Calculated properties

We ran GGA-PBEsol on SrAsH [P2₁/m, monoclinic] and found that its hole effective mass (harmonic mean over directions) is 0.231 m_e, its isotropic shear modulus μ (Hill approximation) is 22.20 GPa, its Young's modulus E in the Hill approximation is 55.49 GPa, its Poisson's ratio (Voigt–Reuss–Hill average) is 0.250 and its v_L (polycrystal) is 3.971 km/s.
We ran r²SCAN on Au₂K₆SeS₃ [R3, rhombohedral] (remark: doubtful) and found that its hole effective mass (harmonic mean over directions) is 3.033 m_e.
We ran r²SCAN on KAuH2 [Immm] and found that its hole effective mass (harmonic mean over directions) is 0.534 m_e.
We ran HISS on Cu2HgSnS2Se2 [Fmm2] and found that its hole effective mass (harmonic mean over directions) is 0.974 m_e.
When Mg₂Ca₂SeS₃ [Amm2, orthorhombic] is calculated with LDA, the hole effective mass (harmonic mean over directions) is 0.781 m_e and the maximum zone-centre vibrational frequency of the computational cell is 350.4 cm-1.
When CdZn₅S₄Te₂ [Cm, monoclinic] is calculated with AK13 (remark: doubtful), the hole effective mass (harmonic mean over directions) is 0.666 m_e.
We ran LDA on LiNbO3-type MgTiO3 [R3c] and found that its hole effective mass (harmonic mean over directions) is 1.740 m_e.
When Cs2TeI3Cl3 [Fmm2] is calculated with r²SCAN, the hole effective mass (harmonic mean over directions) is 1.285 m_e.
We ran SOGGA on Zn₃CdS₃Se [R3m, rhombohedral] and found that its hole effective mass (harmonic mean over directions) is 0.305 m_e.
We ran r2SCAN+D3(BJ) on Te₄Sb₃AsCl₄ [Cm, monoclinic] and found that its hole effective mass (harmonic mean over directions) is 0.719 m_e.
When Tl₂RbGd₃S₆ [C2/m, monoclinic] is calculated with GGA-PBEsol, the hole effective mass (harmonic mean over directions) is 0.462 m_e, the isotropic shear modulus μ (Hill approximation) is 27.60 GPa, the Young's modulus E in the Hill approximation is 69.44 GPa, the maximum zone-centre vibrational frequency of the computational cell is 260.6 cm-1, the maximum atom-resolved spin moment is 6.922 μB and the mixing energy relative to GdTlS₂ and GdRbS₂ in the R3̄m structure is -2.625 meV per atom.
When Zn₂SrP₂ [P3̄m1, trigonal] (under 6 GPa) is calculated with GGA-PBEsol, the hole effective mass (harmonic mean over directions) is 0.212 m_e.
We ran GGA-PBEsol on HgV2O6 [Amm2] (remark: doubtful) and found that its hole effective mass (harmonic mean over directions) is 2.642 m_e.
When Sr3Sc2O6 [I4/mmm] is calculated with GGA-PBEsol, the hole effective mass (harmonic mean over directions) is 1.257 m_e, the isotropic shear modulus μ (Hill approximation) is 52.70 GPa, the Young's modulus E in the Hill approximation is 136.7 GPa, the second-order elastic constant C11 is 172.3 GPa and the second-order elastic constant C12 is 110.5 GPa.
We ran r²SCAN on InTlFrCl₃ [Cmmm, orthorhombic] and found that its hole effective mass (harmonic mean over directions) is 0.724 m_e and its maximum zone-centre vibrational frequency of the computational cell is 153.9 cm-1.
When Sc₂CF₂ [R3̄m, rhombohedral] is calculated with r2SCAN+D3(BJ) (remark: doubtful), the hole effective mass (harmonic mean over directions) is 1.078 m_e.